DFT results

Formula	Case	Theory	Remark	Lower limit of lg(r_TiN(100)/r_Si3N4) at 150 °C	Upper limit of log10 of the uptake rate on TiN(100) over that on Si3N4 at 150 °C
clean TiN(100) vs. amorphous Si3N4 (4.3 NH2/nm², 4.3 NH/nm²)	initial uptake of bis(1-dimethylamino-2-propoxo)copper with no inhibitor, under 10 Pa of precursor	transition-state theory on r2SCAN+rVV10 (no better than guessing on published processes)	this method missed its lab check on sticking probabilities; first steps on ideal surfaces, not a film's selectivity; one patch of a glass that a learned potential made; the limits are for a further step that takes 1 s or no time; the slab has a lower form; this approach missed its lab check on selectivity; uptake on TiN(100) may be too high	0.0	2.6